First-principles data

| Crystal | Symmetry | Theory | Result |
|---|---|---|---|
| Ge<sub>3</sub>PbRb<sub>8</sub>S<sub>12</sub> | Cm | HSE06 | calculated VBM–CBM gap 2.58 eV |
| I<sub>3</sub>NNd<sub>2</sub> | P-1 | vdW-DF-cx | volume per atom 32.6 Å³ per atom |